1. low-density non-crystalline InGaZnO4 (mass density 5.24 g/cm³), O atom (bonded to 4 In; 2.92 Å from the defect) at an O vacancy (charge +2; the missing O was bonded to 2 In and 1 Ga; nearest metals In at 2.4 Å, Ga at 2.5 Å, In at 2.6 Å, Ga at 3.2 Å and In at 3.4 Å): DFT-r2SCAN (remark: not checked against measurements; a learned potential made the glass; without the cell's charged background, about 0.2 eV higher per unit of positive charge; with the core hole its sign may differ) initial-state O 1s core-level binding energy shift relative to the O average in the defect-free film 0.29 eV, ΔE_B(O 1s, initial state) with respect to the same site in the defect-free cell 0.28 eV